DFT results

We ran GGA-PBEsol on HfTi2Te3H6 in Cm and found that its formation energy is -0.5 eV atom⁻¹.